DFT results

Within PBE0-D3(BJ)//ωB97X-D3(BJ), gaseous Ru(CNMe) (name: (methyl isocyanide)ruthenium) (remark: not checked against measurements) is found to have a vertical IE of 6.40 eV, an IE_ad of 6.30 eV, an electron affinity at the fixed neutral geometry of 0.40 eV, an adiabatic electron affinity (AEA) of 0.77 eV and a vertical detachment energy (VDE) of the anion of 0.95 eV.
Mo(CO)6 adsorbed on Cu2O(100) model of the Cu native oxide, with 5.6 bridging OH sites per nm² (1.43 nm² supercell) was studied in transition-state theory on optB88-vdW//r2SCAN+rVV10 (remark: not checked against measurements), where its activation energy for molecular desorption from the Arrhenius equation at 250 °C equals 0.47 eV, its common logarithm of k_des in s⁻¹ for the molecularly adsorbed species leaving intact at 150 °C equals 11.2, its common logarithm of k_des in s⁻¹ for the molecularly adsorbed species leaving intact at 250 °C equals 12.2 and its common logarithm of k_des in s⁻¹ for the molecularly adsorbed species leaving intact at 350 °C equals 12.9.
Within HSE06-D3//r2SCAN+rVV10, ZnMe2 adsorbed on bare wurtzite ZnO(10-10) (coverage 0.75 per nm², reacted: split into ZnCH3 (on O) and CH3 (on Zn), 1 Zn-C bond opened) (remark: not checked against measurements; other products may be lower) is found to have a reaction energy for chemisorption from the gas, with reaction at the surface (negative = exothermic) of -1.43 eV.
Within LAK on r2SCAN geometries, an O atom (bonded to 1 Ga and 3 Zn; 2.84 Å from the defect) at an O vacancy holding one H (charge +1; as H on metal; the missing O was bonded to 3 In and 1 Ga; nearest metals In at 2.1 Å, In at 2.2 Å, Ga at 2.3 Å, In at 2.3 Å and Ga at 3.3 Å) in amorphous InGaZnO4 (remark: such values missed their lab check; a learned potential made the glass) is found to have a NQCC C_Q for ¹⁷O of -4.01 MHz.